Computed values

[one-shot HSE06 on r2SCAN+rVV10 orbitals and geometries] vacuum-separated HfO₂ (011) slab containing 8 cation layers and constructed from the monoclinic structure (space group P21/c), after adsorption of 3 NH₃ per 37 Å² on each of the two surfaces (remark: not checked against measurements; sensitive to the arrangement of H): change in ionisation energy from the bare film (from the bulk band edge, mean of both faces) = -2.00 eV